When tetragonal HfAu2 [No. 139] (constrained to the TiAu2 lattice) is calculated with SCAN+rVV10, the calculated band gap is 0.00 eV.
When PdNi2InSb [P3m1] (at 7.5 GPa) is calculated with HSE06 hybrid DFT, the calculated band gap is 0.00 eV.
We ran HSE06 hybrid DFT on triclinic Cu2CdGeSeS3 [No. 1] and found that its calculated band gap is 1.45 eV.
We ran r2SCAN50 on orthorhombic AsOF [No. 33] (under uniaxial strain of +1% in the [001] direction) and found that its calculated band gap is 8.35 eV.